Computed values

Ti6V2FePt3N3 (space group C2/m) by MACE-MPA-0 (machine-learned potential) -> formation energy from the elements -1.08 eV/atom
Ge7Si3C6 (space group Cm) by PBEsol -> formation energy from the elements 0.54 eV/atom
Zr3PdAu2Zn3 (space group P-62m) by optB88-vdW (remark: doubtful: it includes the strain energy of another functional's geometry) -> formation energy from the elements -0.52 eV/atom
Al4HfZr2C6 (space group R-3m) by r²SCAN+SOC (remark: doubtful: it includes the strain energy of another functional's geometry) -> formation energy from the elements -0.65 eV/atom
Cs2K2Na4Te3Se (space group Pm) by HSE06 -> formation energy from the elements -1.13 eV/atom
MgLuScB6 (space group P-6m2) by PET-MAD-S 1.6 (machine-learned potential) -> formation energy from the elements -0.64 eV/atom
Zr2PtSi2 (space group P4/mbm) by LDA (remark: doubtful: it includes the strain energy of another functional's geometry) -> formation energy from the elements -1.09 eV/atom
La4RhPd (space group P4/mcc) by HSE06 (remark: doubtful: it includes the strain energy of another functional's geometry) -> formation energy from the elements -0.58 eV/atom
KLaYMnO5 (space group Imm2) by PBEsol -> formation energy from the elements -2.69 eV/atom
CePtZn (space group Pnma) by PBEsol -> formation energy from the elements -0.79 eV/atom
Ba2CdP2 (space group Cmc21) by vdW-DF-C09 (remark: doubtful: it includes the strain energy of another functional's geometry) -> formation energy from the elements -1.00 eV/atom
TlCuTiTe3 (space group P21/m) by PBEsol -> formation energy from the elements -0.45 eV/atom
CaYPd4Al2 (space group P-6m2) by HSE06 (remark: doubtful: it includes the strain energy of another functional's geometry) -> formation energy from the elements -1.00 eV/atom
Li2AlGaTe4 (space group I-4) by PET-MAD-S 1.6 (machine-learned potential) -> formation energy from the elements -0.82 eV/atom
SnSe3 (space group P21/m) by rev-vdW-DF2 (remark: doubtful: it includes the strain energy of another functional's geometry) -> formation energy from the elements -0.18 eV/atom
CsNa2TaS4 (space group I-42m) by WC (remark: doubtful: it includes the strain energy of another functional's geometry) -> formation energy from the elements -1.19 eV/atom
ScNi2Ga (space group Fm-3m) by LDA (remark: doubtful: it includes the strain energy of another functional's geometry) -> formation energy from the elements -0.62 eV/atom
rocksalt SnSe (space group Fm-3m) by LDA (remark: doubtful: it includes the strain energy of another functional's geometry) -> formation energy from the elements -0.43 eV/atom [experimental value: SnSe (Pnma): formation enthalpy = -21.5 kcal/mol (298 K)]
VZnPt7 (space group Imm2) by r2SCAN -> formation energy from the elements -0.38 eV/atom
ZrRhPdAl (space group I-4m2) by optB86b-vdW (remark: doubtful: it includes the strain energy of another functional's geometry) -> formation energy from the elements -0.85 eV/atom
Ca6NiRhCu2 (space group Pm) by PBEsol -> formation energy from the elements -0.12 eV/atom
Fe5Ir (space group Cmmm) by PBEsol -> formation energy from the elements 0.00 eV/atom
NbMnIrAl (space group F-43m) by PBEsol -> formation energy from the elements -0.53 eV/atom
HfZrS2Se2 (space group Cm) by PET-OMAD-S (machine-learned potential) (remark: doubtful: it includes the strain energy of another functional's geometry) -> formation energy from the elements -1.46 eV/atom
Be2Mg4TeSe2S3 (space group Cm) by PBEsol -> formation energy from the elements -0.98 eV/atom
SrCaZn2Sn2 (space group P3m1) by vdW-DF2 (remark: doubtful: it includes the strain energy of another functional's geometry) -> formation energy from the elements -0.44 eV/atom
MgMn2Rh3 (space group P4/mmm) by MACE-MPA-0 (machine-learned potential) -> formation energy from the elements -0.32 eV/atom
Hf8Co4SnSb3 (space group Cm) by r²SCAN+rVV10 -> formation energy from the elements -0.46 eV/atom
Ru2CuAl3 (space group Pmma) by PET-OMAD-S (machine-learned potential) -> formation energy from the elements -0.55 eV/atom
MgBi2F12 (space group P-1), two-dimensional (2D) nanosheet, 1 layer by rVV10 -> formation energy from the elements -2.23 eV/atom
Cu8In (space group Immm) by r2SCAN (remark: doubtful: it includes the strain energy of another functional's geometry) -> formation energy from the elements 0.02 eV/atom
La8As5S3 (space group R-3m) by HSE06 -> formation energy from the elements -2.06 eV/atom